## Rh2In5 (C2/m)
PET-OMat-S (machine-learned potential) results
heat of formation: -0.27 eV per atom